Calculated properties

Formula	Case	Functional	Remark	Result
a-InGaZnO4 obtained at a quenching rate of 270 K ps⁻¹	O atom (bonded to 2 In and 2 Ga; 2.79 Å from the defect) at an O vacancy (charge 0; the missing O was bonded to 2 In and 1 Ga; nearest metals In at 1.7 Å, In at 2.1 Å, Ga at 2.4 Å, Ga at 3.1 Å and Ga at 3.4 Å)	LAK on r2SCAN geometries	such values missed their lab check; a learned potential made the glass; the structure isn't a minimum in HSE06	oxygen-17 quadrupolar coupling C_Q 1.96 MHz
amorphous oxide of In and Ga in the atomic ratio 1:1	O atom (bonded to 1 In and 2 Ga; 3.01 Å from the defect) at an O vacancy holding one H (charge +1; as H on metal; the missing O was bonded to 3 In and 1 Ga; nearest metals Ga at 1.9 Å, In at 2.2 Å, In at 2.5 Å, In at 2.8 Å and In at 3.2 Å)	LAK on r2SCAN geometries	such values missed their lab check; a learned potential made the glass	oxygen-17 quadrupolar coupling C_Q 4.87 MHz
amorphous oxide of In and Ga in the atomic ratio 3:1	O atom (bonded to 3 In and 1 Ga at 1.81 to 2.52 Å), pristine, quenched model 2	LAK on r2SCAN geometries	such values missed their lab check; a learned potential made the glass	oxygen-17 quadrupolar coupling C_Q -2.89 MHz
amorphous In-Ga-Zn-O (In:Ga:Zn = 1:2:1)	O atom (bonded to 3 Ga; 3.35 Å from the defect) at interstitial H (charge +1; as a hydroxyl; nearest metals In at 2.5 Å, Ga at 2.5 Å, In at 2.6 Å, Ga at 3.0 Å and Ga at 3.0 Å)	HSE06 on r2SCAN geometries	such values missed their lab check; a learned potential made the glass; includes a lasting rearrangement of the glass	oxygen-17 quadrupolar coupling C_Q 5.54 MHz
amorphous In-Ga-Zn-O (In:Ga:Zn = 1:1:2)	O atom (bonded to 2 In, 1 Ga and 1 Zn; 3.72 Å from the defect) at an O vacancy (charge 0; the missing O was bonded to 1 In, 1 Ga and 2 Zn; nearest metals Zn at 1.8 Å, Ga at 2.1 Å, In at 2.5 Å, Zn at 2.6 Å and Zn at 2.9 Å)	LAK on r2SCAN geometries	such values missed their lab check; a learned potential made the glass; the sign means little, as η is near 1	oxygen-17 quadrupolar coupling C_Q -2.45 MHz
amorphous In-Ga-Zn-O (In:Ga:Zn = 2:1:1)	O atom (bonded to 1 In, 1 Ga and 2 Zn; 2.93 Å from the defect) at an O vacancy holding one H (charge +1; as H on metal; the missing O was bonded to 1 Ga and 2 Zn; nearest metals Ga at 1.9 Å, Zn at 2.0 Å, Zn at 2.8 Å, Zn at 3.0 Å and Zn at 3.3 Å)	LAK on r2SCAN geometries	such values missed their lab check; a learned potential made the glass	oxygen-17 quadrupolar coupling C_Q 1.80 MHz
amorphous In-Ga-Zn-O (In:Ga:Zn = 1:3:6)	O atom (bonded to 1 Ga and 3 Zn; 2.97 Å from the defect) at an O vacancy holding one H (charge +1; as H on metal; the missing O was bonded to 1 Ga and 3 Zn; nearest metals Zn at 1.8 Å, Zn at 1.9 Å, Zn at 2.3 Å, Ga at 2.8 Å and Zn at 3.3 Å)	r²SCAN	such values missed their lab check; a learned potential made the glass	oxygen-17 quadrupolar coupling C_Q 3.24 MHz; asymmetry parameter η of the electric field gradient tensor 0.73
amorphous In-Ga-Zn oxide (In:Ga:Zn = 1:1:4)	O atom (bonded to 1 Ga and 2 Zn; 3.11 Å from the defect) at interstitial H (charge -1; as a hydroxyl; nearest metals Zn at 2.2 Å, Zn at 2.4 Å, Zn at 2.4 Å, Ga at 2.6 Å and In at 2.9 Å)	LAK on r2SCAN geometries	such values missed their lab check; a learned potential made the glass; it may ionize in a larger cell; metals trap two of the electrons, and in HSE06 such forms are almost never as stable as charge +1	oxygen-17 quadrupolar coupling C_Q 3.62 MHz
amorphous In-Ga-Zn-O (In:Ga:Zn = 1:4:1)	O atom (bonded to 1 In, 1 Ga and 1 Zn at 1.83 to 2.11 Å), pristine, quenched model 1	r²SCAN	such values missed their lab check; a learned potential made the glass	oxygen-17 quadrupolar coupling C_Q 5.19 MHz; asymmetry parameter η of the electric field gradient tensor 0.43
amorphous Ga2O3	O atom (bonded to 4 Ga; to 3 Ga without the defect; 3.70 Å from the defect) at an O vacancy holding two H (charge +2; as one H on metal and a hydroxyl; the missing O was bonded to 3 Ga; nearest metals Ga at 1.8 Å, Ga at 1.9 Å, Ga at 2.2 Å, Ga at 2.8 Å and Ga at 2.9 Å)	HSE06 on r2SCAN geometries	such values missed their lab check; a learned potential made the glass	oxygen-17 quadrupolar coupling C_Q -3.27 MHz
amorphous In-Ga-Zn oxide (In:Ga:Zn = 3:2:1)	O atom (bonded to 2 In and 1 Ga at 1.87 to 2.21 Å), defect-free, quenched sample 2	r2SCAN with semicore states	such values missed their lab check; a learned potential made the glass	oxygen-17 quadrupolar coupling C_Q 3.86 MHz
amorphous In-Ga-Zn-O (In:Ga:Zn = 2:3:1)	O atom (bonded to 1 In and 2 Ga; 3.33 Å from the defect) at interstitial H (charge -1; as H on metal; nearest metals Zn at 1.6 Å, Ga at 2.6 Å, Ga at 2.7 Å, Ga at 3.1 Å and Ga at 3.1 Å)	LAK on r2SCAN geometries	such values missed their lab check; a learned potential made the glass; usually not the lowest form at this charge	oxygen-17 quadrupolar coupling C_Q 4.34 MHz
amorphous In2O3	O atom (bonded to 4 In; 3.85 Å from the defect) at an O vacancy holding one H (charge +1; as H on metal; the missing O was bonded to 4 In; nearest metals In at 2.0 Å, In at 2.1 Å, In at 2.4 Å, In at 2.4 Å and In at 3.7 Å)	r²SCAN	such values missed their lab check; a learned potential made the glass; the sign means little, as η is near 1	oxygen-17 quadrupolar coupling C_Q -1.46 MHz; asymmetry parameter η of the electric field gradient tensor 0.96
amorphous In-Ga-Zn-O (In:Ga:Zn = 10:1:1)	O atom (bonded to 3 In and 1 Zn at 1.93 to 2.32 Å), pristine, quenched model 1	r2SCAN with semicore states	such values missed their lab check; a learned potential made the glass	oxygen-17 quadrupolar coupling C_Q -2.60 MHz
amorphous In-Ga-Zn-O (In:Ga:Zn = 3:1:2)	O atom (bonded to 3 In and 1 Ga; 2.54 Å from the defect) at an O vacancy holding two H (charge 0; as two H on metals; the missing O was bonded to 4 In; nearest metals In at 1.9 Å, In at 2.2 Å, In at 2.4 Å, In at 2.4 Å and Ga at 3.4 Å)	HSE06 on r2SCAN geometries	such values missed their lab check; a learned potential made the glass	oxygen-17 quadrupolar coupling C_Q -2.65 MHz
amorphous In-Ga-Zn-O (In:Ga:Zn = 2:2:1)	O atom (bonded to 1 In and 2 Ga; 3.76 Å from the defect) at interstitial H (charge +1; as a hydroxyl; nearest metals Ga at 2.4 Å, In at 2.5 Å, Zn at 2.8 Å, Ga at 2.9 Å and In at 3.4 Å)	r²SCAN	such values missed their lab check; a learned potential made the glass	oxygen-17 quadrupolar coupling C_Q 6.67 MHz; asymmetry parameter η of the electric field gradient tensor 0.44